{"formula": "dehydrated amorphous SiO₂ with strained, exposed Si sites and 1.4 free OH/nm²", "case": "C atom (bonded to 3 H and N; one of 6 alike) of intact adsorbed HfCp(NMe2)3, surface concentration Γ = 0.69 nm⁻²", "xc": "PBEsol ΔSCF on r2SCAN+rVV10 geometries", "remark": "its lab check passed, but had no case like this; one small patch, and a learned potential made the glass; the surface is metastable, as it has a lower form; partly dissociated, with a bond stretched by over 18%", "core-level C 1s binding energy (from the vacuum level of the adsorbate-free surface, calibrated to one measured line) [eV]": 291.52}
{"formula": "clean Ru(0001)", "case": "C atom (in C2H5N; bonded to 3 H and N) of the adsorbed product of the step NMe2* → MeN=CH2* + H* (earlier: NMe2 is adsorbed alone), surface concentration Γ = 0.99 nm⁻²", "xc": "PBEsol ΔSCF on r2SCAN+rVV10 geometries", "remark": "its lab check passed, but had no case like this; the product may have lower forms", "core-level C 1s binding energy (from the Fermi level, calibrated to one measured line) [eV]": 284.91}